Calculated properties

* gaseous RhF6, name: rhodium hexafluoride: r2SCAN-D4//ωB97X-D3(BJ) (remark: not checked against measurements) vertical ionization energy 13.48 eV, adiabatic IP (cation fragments into a weakly bound complex) 14.72 eV, VEA 5.45 eV, adiabatic electron affinity (AEA) 5.77 eV, vertical detachment energy (VDE) of the anion 5.80 eV
* NaTl-type ZnLi: r²SCAN (remark: not checked against measurements) ρ₀λ product (constant mean free path approximation) 8.48 ×10⁻¹⁶ Ω m²
* amorphous Ga2O3, O atom (bonded to 3 Ga; 2.79 Å from the defect) at interstitial H (charge -1; as a hydroxyl; nearest metals Ga at 2.4 Å, Ga at 2.6 Å, Ga at 2.7 Å, Ga at 2.8 Å and Ga at 2.9 Å): HSE06 on r2SCAN geometries (remark: such values missed their lab check; a learned potential made the glass; metals trap two of the electrons, and in HSE06 such forms are almost never as stable as charge +1; includes a lasting rearrangement of the glass) electric quadrupole coupling constant C_Q of the O-17 nucleus 4.91 MHz
* the reaction Al(CH3)2F* → Al(CH3)F* + CH3* on Al/Ir-terminated IrAl(110): harmonic transition-state theory on r2SCAN+rVV10//rev-vdW-DF2 (remark: the same calculation in rev-vdW-DF2 missed its lab check on barriers) log10(k_1/s⁻¹), forward step, T = 200 °C 11.8, log10(k_1/s⁻¹), forward step, T = 300 °C 12.1, log10(k_1/s⁻¹), forward step, T = 400 °C 12.3, log₁₀(k_−1/s⁻¹), reverse step, per site with θ = 1 for each reacting adsorbate, T = 300 °C 9.6, base-10 logarithm of the reactive sticking coefficient at 300 °C 0.0